Calculated properties

fcc nickel / WC / C12: 183.3 GPa / C44: 146.5 GPa / maximum site-projected spin moment: 0.703 μ_B / Poisson's ratio (Hill): 0.297 / polycrystalline longitudinal elastic wave velocity vl: 6.306 km s⁻¹ / S-wave velocity of the polycrystalline material: 3.389 km s⁻¹; vs measured: C12 154.9 GPa (fcc, 298 K), C44 124 GPa (298 K), ordered moment 0.6 μB (fcc, for Ni, 0 K, neutron diffraction), Poisson's ratio 0.31 (fcc), longitudinal speed of sound 5810 m/s (fcc, 293 K), transverse speed of sound 3080 m/s (fcc)